GaAl₂Te₃ [C2/m]
functional: r²SCAN+D3(BJ)
average layer spacing d_avg: 7.697 Å

Nb2Mo3S7Se3 [Cm]
functional: r²SCAN+D3(BJ)
average layer spacing d_avg: 6.173 Å

W₂SnS₅Te [Cm]
functional: r²SCAN+rVV10
average layer spacing d_avg: 6.325 Å

CaPb₂Br₆ [C2/m]
functional: r²SCAN+rVV10
average layer spacing d_avg: 5.854 Å

Y₂OBr₂ [C2/m]
functional: r²SCAN+D3(BJ)
average layer spacing d_avg: 9.860 Å

GeSb₂SeTe₃ [Pm]
functional: r²SCAN+rVV10
average layer spacing d_avg: 13.84 Å

In₂Ga₂S₃Se [Cm]
functional: r²SCAN+D3(BJ)
average layer spacing d_avg: 8.059 Å